First-principles data

an isolated pair of neutral Si and Cr atoms, lowest electronic state found, head-on collision, by centre-of-mass energy by scalar-relativistic LDA (remark: not checked against measurements) => closest-approach distance at 1 eV 1.627 Å, closest-approach distance at 3 eV 1.536 Å, closest-approach distance at 10 eV 1.357 Å, closest-approach distance at 30 eV 1.141 Å, closest-approach distance at 100 eV 0.901 Å, closest-approach distance at 300 eV 0.670 Å